## BiFeO4 [I41md]
r2SCAN+U results
net magnetic moment: 0.00 μB per atom

## CaO24P6Zr4 [R-3], single Ca ↔ Zr site swap, charge: 0
r2SCAN results
energy to exchange two nearby atoms: 3.40 eV

## DyRbS2 [R-3m], S vacancy
r2SCAN+rVV10 with HSE06 band edges results
remark: further charges may be stable; 4f levels left out
transition level above valence band (+2/+1): 1.77 eV
transition level below conduction band (+2/+1): 1.43 eV
transition level above valence band (+1/0): 2.84 eV
transition level below conduction band (+1/0): 0.36 eV

## m-O2Zr, O vacancy adjacent to Nb on the Zr site
PBE0 results
binding energy (positive if they attract) (Nb_Zr(+1) + v_O(+2) → Nb_Zr–v_O(+3)): -0.22 eV
binding energy (positive if they attract) (Nb_Zr(+1) + v_O(+1) → Nb_Zr–v_O(+2)): 0.33 eV
binding energy (positive if they attract) (Nb_Zr(0) + v_O(+1) → Nb_Zr–v_O(+1)): 0.41 eV
binding energy (positive if they attract) (Nb_Zr(0) + v_O(0) → Nb_Zr–v_O(0)): 0.55 eV
binding energy (positive if they attract) (Nb_Zr(-1) + v_O(0) → Nb_Zr–v_O(-1)): 0.46 eV
binding energy (positive if they attract) (Nb_Zr(-1) + v_O(-1) → Nb_Zr–v_O(-2)): 0.29 eV

## CLaO [C2/m], O vacancy
HSE06 results
transition level above valence band (+2/+1): 3.09 eV
transition level below conduction band (+2/+1): 1.33 eV
transition level above valence band (+1/0): 3.75 eV
transition level below conduction band (+1/0): 0.67 eV

## AgBiS2 [R-3m], S-on-Bi antisite, defect formation energy minimized over growth conditions
r2SCAN with HSE06 band edges results
remark: further charges may be stable
formation energy with Fermi level at valence band top (charge 0): 1.51 eV
formation energy with Fermi level at valence band top (charge -1): 1.62 eV

## SnS2 [R-3m], (0001) surface, ending in S over Sn
r2SCAN+rVV10 results
cleavage energy: 17.6 meV/Å²
tensile surface stress averaged over directions: 0.1 N/m

## Dy0.5In0.5TaO4 [P2/c], chemically disordered alloy
r2SCAN results
formation energy: -3.09 eV per atom

## Y2SiO5 [P21/c], (010) surface, ending in O over Y2O2
r2SCAN results
outer atoms move out from slab middle (O): -0.13 Å

## BiSbTe3 [P2/m], Bi self-interstitial, defect formation energy minimized over growth conditions
r2SCAN+rVV10 with HSE06 band edges results
remark: further charges may be stable
formation energy with Fermi level in mid gap: 1.68 eV

## Ca2Ge [Pnma], Li on Ca's site, site 4c at 0.15 0.25 0.58
DD-RSH-CAM results
transition level above valence band (0/-1): 0.00 eV
transition level below conduction band (0/-1): 0.69 eV

## Cu2GeMgTe4 [I-42m], Zn on the Cu site
r2SCAN+rVV10 with HSE06 band edges results
transition level above valence band (+1/0): 0.85 eV
transition level below conduction band (+1/0): 0.03 eV

## m-HfO2, Ca on the Hf site adjacent to Al on the Hf site
PBE0 results
remark: the host may rearrange around Al_Hf–Ca_Hf(0); the host may rearrange around Al_Hf–Ca_Hf(-1)
transition level above valence band (0/-1): 1.06 eV

## As2BK3 (11-1) surface [C2/c], terminated by K over As, from the bulk band edges
r2SCAN+rVV10 results
ionization potential: 3.18 eV

## ErNiSn (101) surface [Pnma], terminated by Er over ErNiSn
r2SCAN results
outer atoms move out from slab middle (Er): -0.18 Å

## grossular garnet Al2Ca3O12Si3, Li on the Ca site, defect formation energy minimized over growth conditions
r2SCAN with HSE06 band edges results
remark: further charges may be stable
formation energy with Fermi level at valence band top (charge 0): 1.70 eV
formation energy with Fermi level at valence band top (charge -1): 3.46 eV